orthorhombic Al2GaMn3 [Cmmm, no. 65] was studied in r2SCAN, where its largest atomic moment equals 3.30 μB, its magnetisation equals 0.00 T, its size of the spin polarisation at Fermi level equals 0.00 % and its lead of parallel spins over the best other order equals -50 meV per magnetic atom.
tetragonal Sn4CoLi [I4/mcm, no. 140] was studied in r2SCAN+rVV10 (remark: the magnetic order is undecided), where its largest atomic moment equals 0.69 μB, its magnetisation equals 0.00 T, its size of the spin polarisation at Fermi level equals 0.00 % and its lead of parallel spins over the best other order equals -2 meV per magnetic atom.
Within r2SCAN+rVV10, monoclinic WBi24Sb7Te48 [Cm, no. 8] (remark: the magnetic order is undecided) is found to have a largest atomic moment of 1.77 μB, a magnetisation of 0.01 T and a lead of parallel spins over the best other order of 0.0 meV per magnetic atom.
triclinic Nb8MgY7O32 [P1, no. 1] was studied in r2SCANh, where its largest atomic moment equals 0.64 μB and its magnetisation equals 0.02 T.
monoclinic FeHg4Ag8Ge3O16 [C2, no. 5] was studied in r2SCAN (remark: the magnetic order is undecided), where its largest atomic moment equals 2.92 μB and its magnetisation equals 0.10 T.
Ag16Cd7CrSi8O32 [C2] was studied in r2SCAN, where its largest atomic moment equals 2.86 μB, its magnetisation equals 0.00 T and its lead of parallel spins over the best other order equals -1 meV per magnetic atom.
Within r2SCAN+rVV10, orthorhombic Al2La2Ge [Cmcm, no. 63] (remark: the magnetic order is undecided) is found to have a largest atomic moment of 0.19 μB, a magnetisation of 0.05 T, a size of the spin polarisation at Fermi level of 15 % and a lead of parallel spins over the best other order of 2 meV per magnetic atom.
cubic Co2LiGe [Fm-3m, no. 225] was studied in r2SCAN, where its largest atomic moment equals 0.60 μB, its magnetisation equals 0.00 T, its size of the spin polarisation at Fermi level equals 0.00 % and its lead of parallel spins over the best other order equals -6 meV per magnetic atom.
Within HSEsol, monoclinic Lu12Y11AgO48 [Cm, no. 8] (remark: the magnetic order is undecided) is found to have a largest atomic moment of 0.67 μB and a magnetisation of 0.03 T.
Within r2SCAN, monoclinic RuSc23Y8O48 [P2, no. 3] (remark: the magnetic order is undecided) is found to have a largest atomic moment of 0.64 μB, a magnetisation of 0.01 T and a lead of parallel spins over the best other order of 0.0 meV per magnetic atom.
Within r2SCAN, Co3Rh [P-6m2] is found to have a largest atomic moment of 2.04 μB, a magnetisation of 1.54 T, a size of the spin polarisation at Fermi level of 59 % and a lead of parallel spins over the best other order of 30 meV per magnetic atom.
monoclinic Mn3Ni2O8 [C2/m, no. 12] was studied in HSE06, where its largest atomic moment equals 2.58 μB, its magnetisation equals 0.45 T and its lead of parallel spins over the best other order equals -55 meV per magnetic atom.
tetragonal LaBaO [P4/nmm, no. 129] was studied in r2SCAN+rVV10 (remark: the magnetic order is undecided), where its largest atomic moment equals 0.14 μB, its magnetisation equals 0.07 T and its size of the spin polarisation at Fermi level equals 16 %.
Co13Ir2 [P-1] was studied in r2SCAN, where its largest atomic moment equals 2.02 μB, its magnetisation equals 1.78 T, its size of the spin polarisation at Fermi level equals 60 % and its lead of parallel spins over the best other order equals 55 meV per magnetic atom.
tetragonal SnMn3Li24Cl32 [I4/mmm, no. 139] was studied in r2SCAN+U (remark: the magnetic order is undecided), where its largest atomic moment equals 4.47 μB, its magnetisation equals 0.05 T and its lead of parallel spins over the best other order equals -1 meV per magnetic atom.
Within r2SCAN, monoclinic ZrSc2 [C2/m, no. 12] (remark: the magnetic order is undecided) is found to have a largest atomic moment of 0.23 μB, a magnetisation of 0.10 T, a size of the spin polarisation at Fermi level of 29 % and a lead of parallel spins over the best other order of 2 meV per magnetic atom.
triclinic Pd13Li2 [P-1, no. 2] was studied in r2SCAN, where its largest atomic moment equals 0.34 μB, its magnetisation equals 0.21 T, its size of the spin polarisation at Fermi level equals 56 % and its lead of parallel spins over the best other order equals 5 meV per magnetic atom.
Within r2SCAN+rVV10, monoclinic Zr3Se3S [Cm, no. 8] (remark: the magnetic order is undecided) is found to have a largest atomic moment of 0.12 μB, a magnetisation of 0.02 T, a size of the spin polarisation at Fermi level of 4 % and a lead of parallel spins over the best other order of 2 meV per magnetic atom.
rhombohedral Ni2ZnSbO6 [R3, no. 146] was studied in r2SCAN, where its largest atomic moment equals 1.56 μB, its magnetisation equals 0.00 T and its lead of parallel spins over the best other order equals -10 meV per magnetic atom.
Within r2SCANh, MgV2O5 [Cmcm] is found to have a largest atomic moment of 0.70 μB, a magnetisation of 0.00 T and a lead of parallel spins over the best other order of -5 meV per magnetic atom.
Within r2SCAN, monoclinic SnNi5 [C2/m, no. 12] (remark: the magnetic order is undecided) is found to have a largest atomic moment of 0.50 μB, a magnetisation of 0.28 T, a size of the spin polarisation at Fermi level of 61 % and a lead of parallel spins over the best other order of 3 meV per magnetic atom.
Within r2SCAN, monoclinic Sr2AgAs2O8 [C2/m, no. 12] is found to have a largest atomic moment of 0.45 μB, a magnetisation of 0.00 T and a lead of parallel spins over the best other order of -37 meV per magnetic atom.
Li3W4O4(PO4)5 [Cc] was studied in r2SCAN+U (remark: the magnetic order is undecided), where its largest atomic moment equals 0.35 μB, its magnetisation equals 0.10 T and its lead of parallel spins over the best other order equals 0.0 meV per magnetic atom.
Ba3MnO5 [I4/mcm] was studied in r2SCAN+U, where its largest atomic moment equals 2.36 μB, its magnetisation equals 0.00 T and its lead of parallel spins over the best other order equals -3 meV per magnetic atom.
Within r2SCAN+U, Sr2Ti6O13 [C2/m] is found to have a largest atomic moment of 0.47 μB, a magnetisation of 0.00 T and a lead of parallel spins over the best other order of -59 meV per magnetic atom.
Within r2SCAN+U, monoclinic W8ScLu7O32 [C2, no. 5] (remark: the magnetic order is undecided) is found to have a largest atomic moment of 0.40 μB, a magnetisation of 0.00 T and a lead of parallel spins over the best other order of -2 meV per magnetic atom.
Within r2SCAN, monoclinic Nb12O29 [C2/m, no. 12] (remark: the magnetic order is undecided) is found to have a largest atomic moment of 0.10 μB, a magnetisation of 0.03 T and a size of the spin polarisation at Fermi level of 57 %.
Within r2SCAN, rhombohedral AlFe3Y2 [R-3m, no. 166] is found to have a largest atomic moment of 2.59 μB, a magnetisation of 0.00 T, a size of the spin polarisation at Fermi level of 0.00 % and a lead of parallel spins over the best other order of -82 meV per magnetic atom.
Within r2SCAN, Mn4Ni8Ga3Ge [R-3m] is found to have a largest atomic moment of 3.67 μB, a magnetisation of 1.12 T, a size of the spin polarisation at Fermi level of 43 % and a lead of parallel spins over the best other order of 11 meV per magnetic atom.
Within r2SCAN, hexagonal FeGd6Sb2 [P-62m, no. 189] is found to have a largest atomic moment of 7.51 μB, a magnetisation of 2.12 T, a size of the spin polarisation at Fermi level of 35 % and a lead of parallel spins over the best other order of -129 meV per magnetic atom.
hexagonal Ir12Ce2Ge7 [P-6, no. 174] was studied in r2SCAN (remark: the magnetic order is undecided), where its largest atomic moment equals 0.69 μB, its magnetisation equals 0.02 T, its size of the spin polarisation at Fermi level equals 28 % and its lead of parallel spins over the best other order equals -23 meV per magnetic atom.
Within HSE06, monoclinic Co2P5O16 [P2/c, no. 13] is found to have a largest atomic moment of 3.21 μB and a magnetisation of 0.32 T.